First-principles data

ZrO2:(Sc,V) in the polar Pca2₁ phase, on 6.25% and 6.25% of cation sites respectively, fully relaxed, one Zr28Sc2V2O64 SQS, lowest unconstrained polarization switching pathway found for 32 f.u.; r2SCAN+rVV10; volume per cation site (at the transition state) 33.91 Å³; calculated band gap (at the transition state) 2.5 eV
amorphous gallium zinc oxide with an atomic Ga:Zn ratio of 1:1, O atom (neighbours Ga at 1.84 Å (which has 4 O), Ga at 1.86 Å (4 O), Zn at 1.95 Å (4 O)), defect-free quenched configuration #6, spectral broadening 1 eV, measured ZnO peak used as the energy calibration standard; r2SCAN with a full core hole (remark: such values missed their lab check; a learned potential made the glass); onset of the O K-edge absorption (where the cross-section reaches 0.25 Mb) 532.90 eV; centroid of the O K-edge absorption (over 528 to 548 eV) 538.66 eV; peak energy of the O K-edge absorption (1st of 3 peaks) 535.7 eV; peak energy of the O K-edge absorption (2nd of 3 peaks) 537.2 eV; peak energy of the O K-edge absorption (3rd of 3 peaks) 544.0 eV
sapphire (aluminum oxide), nearest-neighbor F(O)–Zn(Al) pair, charge -1, spin 1/2, about C1 symmetry, nucleus: O with 4 Al at 1.85 to 2.02 Å, 3.1 Å from the atom with the most spin; HSE06 (remark: this charge is never the stable one); net p spin on the atom (in its PAW sphere) 0.028 electrons
amorphous gallium zinc oxide with an atomic Ga:Zn ratio of 1:5, O atom (bonded to 4 Zn; 3.70 Å from the defect) at interstitial H (charge +1; as a hydroxyl; nearest metals Zn at 2.3 Å, Zn at 2.4 Å, Zn at 2.4 Å, Ga at 2.6 Å and Zn at 3.1 Å); r2SCAN (remark: such values missed their lab check; a learned potential made the glass; includes a lasting rearrangement of the glass); quadrupole coupling C_Q of ¹⁷O -1.36 MHz; field-gradient asymmetry η 0.81
the reaction Rh(MeCp)* + H* → Rh* + MeCpH* on Rh(100), MeCpH: 1-methylcyclopentadiene; r2SCAN+rVV10//rev-vdW-DF2 (remark: this method puts whole depositions too far uphill; a ligand is bound by another atom than usual; an adsorbate's ring lies on the surface, and has nearly left its metal); reaction energy (each species adsorbed separately) 0.71 eV
amorphous gallium zinc oxide with an atomic Ga:Zn ratio of 5:1, Ga atom (bonded to 4 O; 2.66 Å from the defect) at interstitial H (charge -1; as a hydroxyl; nearest metals Ga at 2.2 Å, Zn at 2.5 Å, Ga at 2.5 Å, Ga at 2.7 Å and Ga at 3.1 Å); HSE06 on r2SCAN geometries (remark: such values missed their lab check; a learned potential made the glass; metals trap two of the electrons; includes a lasting rearrangement of the glass); quadrupole coupling C_Q of ⁷¹Ga 16.5 MHz
Sr adatom on a free-standing 1H-WS2 monolayer with a nearest-neighbour S divacancy in the top layer; HSE06+rVV10 on r2SCAN+rVV10 geometries (remark: not checked against measurements); barrier to pass through the sheet from where it lands (from above) 8.78 eV; barrier to pass through the sheet from where it lands (from below) 9.05 eV
amorphous phase of In-Ga-Zn-O with 4:1:1 cation stoichiometry, In atom (bonded to 5 O; 3.99 Å from the defect) at an O vacancy (charge 0; the missing O was bonded to 4 In; nearest metals In at 2.0 Å, In at 2.1 Å, In at 2.5 Å, In at 2.7 Å and Ga at 3.4 Å); r2SCAN (remark: not checked against measurements; a learned potential made the glass; with the core hole its sign may differ); initial-state In 1s binding-energy shift (relative to its element's mean in the defect-free film) 0.14 eV; initial-state In 1s binding-energy shift (relative to the same atom without the defect) 0.08 eV
ordered Mg0.5Zn0.5O in Pmc2_1, Mo(i) center, ordered alloy, chemical potentials referenced to the elemental phases; rev-vdW-DF2 with HSE06 band edges (remark: a lower state may be missing; an unsure finite-size correction; not checked against measurements); formation energy with Fermi level in mid gap 3.96 eV; most stable charge with Fermi level in mid gap 3 e
3-layer stack of α-In2Se3-type In2S3 (fourfold side down) in AbBcA BcCaB CaAbC stacking, site letters run upward through the stack, cations lowercase and anions uppercase; optB86b-vdW (remark: not checked against measurements; rough, as the gap is nearly or fully closed); valence band maximum relative to the vacuum above -7.160 eV; conduction band minimum relative to the vacuum above -7.204 eV
SiO2 on (11-20) 4H-SiC, C atom (bonded to 1 H at 1.09 Å and 3 Si at 1.86 to 1.87 Å; bonded to the added H; 0.7 Å into the 4H-SiC from the interface) at a Si vacancy with added 2 H (charge 0; 2.1 Å into the 4H-SiC from the interface) in a stack; HSE06 ΔSCF (remark: atoms' shifts narrowly missed their lab check; one small model of the interface); core-level C 1s binding-energy shift (relative to the mean line inside the 4H-SiC without the defect) 0.21 eV
Mo(110) bearing 0.5 ML O at threefold hollow sites in a (2×1) arrangement, band of the bend of SH bonded to three Mo (the higher in wavenumber of 2 such; one mode per cell) at the reacting site after the step H2S → SH* + H* (H2S dissociates at a bond to H), 1.1 nm² per periodic cell; rev-vdW-DF2 (remark: such values missed their lab check in r2SCAN+rVV10; the product may have lower forms); harmonic wavenumber 569 cm-1
α-cristobalite SiO2(101) with a single-silanol density of 4.9 nm⁻², band of the Hf-O stretch of O bonded to Hf and O (mixed with the bend of OH bonded to Hf and Si; 2 modes per cell) at the reacting site after the step O-HfCl3* + H2O2 → O-HfCl2(OOH)* + HCl (earlier: HfCl4 binds at O-H and loses Cl as HCl), 1.6 nm² per periodic cell; rev-vdW-DF2 (remark: not checked against measurements; the product may have lower forms; less sure, as it couples to atoms that were held); infrared intensity (per cell, field normal to the surface) 2.5 km/mol
aqueous scission of the silicon–oxygen bond in Si(OSiH3)2F-OSiH3 (a molecular model for SiO2) by H3PO4 in the presence of H3O⁺, extra explicit H2O: 3, etchant: 1 mol/L, preassociated, mechanism: associative; ωB97M-V/C-PCM//B3LYP-D4 (remark: this method missed its lab check; the change with temperature is unreliable); log10 of the Eyring rate per bond in s⁻¹ (80 °C, 1 mol/L of preassociated etchant) -0.9; log10 of the Eyring rate per bond in s⁻¹ (160 °C, 1 mol/L of preassociated etchant) -0.4
clean AlSb(110), neutral Ge atom on Al's site, 1.61 nm² cell; r2SCAN+rVV10; Bader charge of the Ge atom (in the top atomic layer) 0.01 e; Bader charge of the Ge atom (in the second atomic layer) 0.07 e; Bader charge of the Ge atom (in the third atomic layer) 0.05 e; Bader charge of the Ge atom (in the fourth atomic layer) 0.09 e; Bader charge of the Ge atom (in the sixth atomic layer) 0.10 e
zinc blende boron arsenide, Cl(i) center, in the q = +1 charge state; HSE06 (remark: from a small supercell, whose images affect the defect strongly; rough, as an atom is too loosely held to be harmonic); stretching force constant between Cl and B (the nearest B) 17.5 eV/Å²; stretching force constant between Cl and As (the nearest As) 18.9 eV/Å²; stretching force constant between Cl and B (the 2nd nearest B) 3.8 eV/Å²; stretching force constant between Cl and As (the 2nd nearest As) 7.5 eV/Å²
water-solvated [As(H2PO4)2(OH)] complex, trigonal pyramidal, singlet, ligand bound by 2 phosphoryl O, protonated at phosphoryl O ×4; ligand, in any protonation state: phosphate; ωB97M-V/SMD//B3LYP-D4 with no outer waters; lowest Wiberg bond order from As to the ligand's phosphoryl O 0.66; highest Wiberg bond order from As to the ligand's phosphoryl O 0.68; Wiberg bond order from As to hydroxide 0.90
(01-12) InF3, ligand transfer F* + BBr3 → Br* + BFBr2, which hands Br to a top In atom (originally bonded to 6 F), 1.17 nm² slab cell; rev-vdW-DF2//r2SCAN+rVV10 (remark: r2SCAN+rVV10 missed its lab check on barriers; a more strongly bound state lies off this path; includes a rearrangement after desorption; no saddle was found); overall barrier (largest rise from any state to a later one, desorption included) 0.34 eV
Ge(111), with one F on each top Ge atom, etch step (*Ge)GeF3 + Cl2(g) → *GeCl + GeClF3(g) (Cl2 breaking the last Ge-Ge back bond; once the site has reacted with 2 F2), 1.25 nm² cell; HSE06-D3(BJ)//r2SCAN+rVV10 (remark: not checked against measurements; an adsorbed atom starts beneath the surface); reaction energy (from the separated reactants to the separated products) -2.34 eV
amorphous phase of In-Ga-Zn-O with 1:2:1 cation stoichiometry, O atom (bonded to 1 In, 1 Ga and 1 Zn; 3.37 Å from the defect) at an O vacancy holding one H (charge -1; as H on metal; the missing O was bonded to 1 In and 2 Zn; nearest metals Zn at 1.7 Å, Zn at 1.9 Å, In at 2.3 Å, Ga at 3.3 Å and Ga at 3.7 Å); HSE06 on r2SCAN geometries (remark: such values missed their lab check; a learned potential made the glass; metals trap two of the electrons, and in HSE06 such forms are almost never as stable as charge +1); quadrupole coupling C_Q of ¹⁷O 4.56 MHz
reaction AlH(CH3)2* → AlH(CH3)* + CH3* on Al/Ni-terminated NiAl(110) precovered with 2.4 (Cp) per nm², slab cell with a surface area of 1.64 nm²; r2SCAN+rVV10//rev-vdW-DF2 (remark: this method puts whole depositions too far uphill; the layer rearranges into a higher form than its reference, and a lower one may exist; the search may have missed a lower arrangement of the layer); reaction energy (each species adsorbed separately) 0.26 eV
reaction Zr(CH3O)(MeCp)(CH3)* → Zr(MeCp)(CH3)* + CH3O* on Si-terminated ZrSi2(021) (axes c < a < b); harmonic transition-state theory on optB88-vdW//rev-vdW-DF2 (remark: the same calculation in rev-vdW-DF2 missed its lab check on barriers); log10 of the forward rate constant in s⁻¹ (200 °C) 4.9; log10 of the forward rate constant in s⁻¹ (300 °C) 6.4; log10 of the forward rate constant in s⁻¹ (400 °C) 7.4; log10 of the backward rate constant in s⁻¹ (300 °C, per site at unit coverages) 4.5
amorphous indium gallium oxide with an atomic In:Ga ratio of 3:1, O atom (bonded to 2 In and 1 Ga; 2.98 Å from the defect) at an O vacancy (charge 0; the missing O was bonded to 2 In and 2 Ga; nearest metals Ga at 1.5 Å, Ga at 1.7 Å, In at 2.5 Å, In at 2.7 Å and In at 3.6 Å); r2SCAN (remark: such values missed their lab check; a learned potential made the glass); quadrupole coupling C_Q of ¹⁷O 5.28 MHz; field-gradient asymmetry η 0.41
tetragonal P42/nmc HfO2 co-doped with La on 12.5% of cation sites and F on 6.25% of anion sites, fully relaxed Hf28La4O60F4 supercell, one special quasi-random structure; HSE06 (remark: not checked against measurements; the tetragonal cell is distorted, and is tetragonal only on average); shortest edge of the pseudocubic cell 5.183 Å; middle edge of the pseudocubic cell 5.189 Å; longest edge of the pseudocubic cell 5.205 Å